r2SCAN meta-GGA gives Hf<sub>3</sub>CuAl<sub>3</sub>Ge<sub>2</sub> (P-62m, No. 189) an ε″ (interband, 0.5 eV) of 61, an ε″ (interband, 0.75 eV) of 46, an ε″ (interband, 1 eV) of 45, an ε″ (interband, 1.25 eV) of 31, an ε″ (interband, 1.5 eV) of 27 and an ε″ (interband, 2 eV) of 25.